1. TS2 for Sc–N cleavage in ScCl$_{2}$(H$_{2}$O)-NHSc(OH)$_{2}$(H$_{2}$O) (ScN cluster model) by F⁻ in water, 3 further explicit waters, etchant at 1 mol/L, a path on which the metal first binds the new group; at this point: Sc-N breaks and H transfer: ωB97M-V/SMD//B3LYP-D4 Wiberg bond order (WBO) of the scandium–nitrogen bond to the leaving group 0.18, intrinsic atomic orbital partial charge on the central scandium atom 1.20 e, IAO charge on the leaving N -0.95 e